Calculated properties

crystal; space group; system; theory; result
RbK2NaI4; No. 10; -; hybrid DFT (HSE06); frequency of the lowest Γ-point optical mode (negative values denote imaginary frequencies) 29.45 cm^-1
Y2LaCu; No. 99; -; PET-OMat-S (machine-learned potential); frequency of the lowest Γ-point optical mode (negative values denote imaginary frequencies) 68.08 cm^-1
InAl4P4As; R3m; +2% uniaxial strain along [1-100]; DFT (r2SCAN); "frequency of the lowest Γ-point optical mode (negative values denote imaginary frequencies) 51.45 cm^-1; average high-frequency dielectric constant 7.906; long-wavelength index of refraction (isotropic average) 2.812"
FeCo2AlC; P4/mmm; +2% biaxial strain in the (100) plane; DFT (PBEsol); frequency of the lowest Γ-point optical mode (negative values denote imaginary frequencies) 164.8 cm^-1
Pb3SnSeTe3; P4/mmm; +1% biaxial strain in the (001) plane; optB88-vdW; frequency of the lowest Γ-point optical mode (negative values denote imaginary frequencies) -60.80 cm^-1
CaPtSiGe2; No. 107; (110) in-plane biaxial strain of +2.4%; DFT (PBEsol); frequency of the lowest Γ-point optical mode (negative values denote imaginary frequencies) 93.80 cm^-1
KCaBiI6; No. 149; ε_biax = +1.6% in the (0001) plane, all other strains zero; DFT (PBEsol); "frequency of the lowest Γ-point optical mode (negative values denote imaginary frequencies) 15.94 cm^-1; average high-frequency dielectric constant 4.139; long-wavelength index of refraction (isotropic average) 2.034; refractive index difference n_e − n_o -0.140"
IST; No. 139; -; MACE-MPA-0 (machine-learned potential); frequency of the lowest Γ-point optical mode (negative values denote imaginary frequencies) 24.94 cm^-1